We ran r2SCANh on rhombohedral Sr2Ga4Al2O11 (R-3c) and found that its calculated smallest valence-to-conduction band separation at the same k-point is 4.84 eV, its calculated band gap in the presence of spin-orbit coupling is 4.78 eV, its D_calc is 4.65 g cm⁻³ and its signed distance to the hull of all other phases (positive above) is 33 meV/atom. When monoclinic Na5LiB6O12 (C2) is calculated with HSE06, the calculated smallest valence-to-conduction band separation at the same k-point is 6.04 eV.